Computed values

| Formula | System | Functional | Remark | Cu-Cu bond length (min) [Å] | Maximum Cu–Cu bond length [Å] | Shortest surface–adsorbate Cu–C distance [Å] | d$_{max}$(Cu–C_ads) [Å] |
|---|---|---|---|---|---|---|---|
| clean Cu(111) surface | surface Cu atom (bonded to 9 Cu, and to 2 C of the adsorbate; 0.1 Å above the adsorbate-free surface's top heavy atom) beside the adsorbed product of the step RuCp2 → Ru(C5H5)* + C5H5*, surface coverage 1.14 nm⁻² | r²SCAN+rVV10 | the product may have lower forms | 2.50 | 2.62 | 2.30 | 2.36 |